{"compound": "TiTaGe2", "space_group": "Amm2", "system": "(010) surface, 7.5 Å film", "method": "DFT (LDA)", "mean distance to the nearest neighbour [Å]": 2.598, "distance between the film's outermost nuclei [Å]": 5.818, "shortest distance between two atoms [Å]": 2.569}